{"formula": "bare β-Si3N4 (0001) surface", "case": "N atom (bonded to N and O) of intact adsorbed N2O, 0.67 nm⁻² coverage", "xc": "PBEsol ΔSCF on r2SCAN+rVV10 geometries", "remark": "not checked against measurements; the surface is metastable, as it has a lower form; less sure, as electrons probably drifted into a level that the hole pulls down", "core-level N 1s binding-energy shift (relative to N bonded to N and O in gaseous N2O) [eV]": -5.73}
{"formula": "wurtzite aluminum nitride", "case": "Be–Hf complex (Be_Al–Hf_Al), charge 0, atom: N with 1 Be at 1.84 Å, 2 Al at 1.87 Å and 1 Hf at 2.00 Å, 1.8 Å from the defect", "xc": "PBEsol ΔSCF on r2SCAN geometries", "remark": "such values missed their lab check", "core-level N 1s binding-energy shift (relative to the perfect crystal) [eV]": -0.32}
{"formula": "Si3N4/GaN (polar faces)", "case": "N atom (bonded to 3 Si at 1.71 to 1.83 Å; 4.8 Å from the defect's centre; 5.3 Å into the amorphous Si3N4 from the interface at the N face (000-1) of GaN) at an N vacancy (charge -1; 5.1 Å into the amorphous Si3N4 from the interface at the Ga face (0001) of GaN) in a stack", "xc": "HSE06 ΔSCF", "remark": "atoms' shifts narrowly missed their lab check; one small model of the interface; includes a wider rearrangement of the stack; atoms move off their sites; a lower structure may be missing; includes this model's interface dipole", "core-level N 1s binding-energy shift (relative to the mean line inside the GaN without the defect) [eV]": -0.36}